First-principles data

compound  space group  method  arithmetic mean of the Voigt and Reuss shear moduli [GPa]  VRH Young's modulus [GPa]  Poisson's ratio (Hill)  longitudinal wave velocity of the polycrystalline aggregate [km/s]  transverse acoustic velocity vT in polycrystalline form [km/s]  Debye temperature derived from elastic moduli [K]
Lu4Se5S  P-1, #2  PET-MAD-S 1.6 (machine-learned potential)  35.72  87.03  0.218  3.712  2.228  247.7